r²SCAN+rVV10 run on CsHgSb in P63/mmc finished: density = 6.40 g/cm³, energy above competing phases = -56 meV/atom, cohesive energy = 1.92 eV/atom, states at Fermi level = 0.031 per eV per atom
r²SCAN+D4 run on hexagonal AuLiC2 in P-6m2 finished: mean electron mass = 0.23 electron masses